A two-dimensional (2D) nanosheet of Sb2Se2Te (under an in-plane biaxial strain of +3%) was studied in PBE, where its mean in-plane stress, positive in tension equals 2.178 N/m.

Within PET-OMat-S (machine-learned potential), ordered Cd0.25Mg0.25Hg0.5S0.25Te0.75 (Pmm2) is found to have an energy relative to the Pm order of -26.45 meV/atom.

TiNi2Ag (Fm-3m) was studied in EAM (force field), where its lowest optical phonon at the zone centre (negative if imaginary) equals 172.4 cm⁻¹.

Within r2SCAN, AuCu3Sn4 (C2/m) ((001) plane strained biaxially by +1.6%) is found to have a volume of 20.0 Å³/atom.

Within PBEsol, ordered Rb0.5K0.5CaF3 (Fm-3m) (remark: doubtful) is found to have a hole mass (harmonic mean over directions) of 3.476 m_e.

GeBi2Sb2Se7 (P3m1) was studied in PBE0@PBE (remark: doubtful: the step to a band edge, which was taken from another method's bands, may not hold here), where its calculated smallest direct gap equals 0.742 eV.

Within HSE06, YGaAl2N4 (P-42m) (with the lattice vectors of InGaAl2N4) is found to have a calculated smallest direct gap of 4.104 eV.

CsAsBr4 (Cmmm) was studied in PET-OMAD-S (machine-learned potential), where its lowest optical phonon at the zone centre (negative if imaginary) equals -81.60 cm⁻¹.

Zr3Tl (Pm-3n) was studied in r2SCAN, where its lowest optical phonon at the zone centre (negative if imaginary) equals 75.91 cm⁻¹.

Within PBEsol, ordered Mg0.375Cd0.125Zn0.5O (Pm) is found to have a volume of 12.4 Å³/atom.

Within PBE+U, Rb2Bi2Mn2O7 (P-3m1) is found to have a lattice constant a of 6.159 Å and a lattice constant c of 8.606 Å.

Within LDA, Ga2AlP2Sb (P3m1) (with the lattice vectors of Ga2AlAs2Sb) is found to have an elastic constant C44 of 36.65 GPa, a Poisson's ratio (Hill average) of 0.200, a longitudinal speed of sound in a polycrystal of 5.104 km/s, a transverse speed of sound in a polycrystal of 3.125 km/s and an elastic Debye temperature of 355.4 K.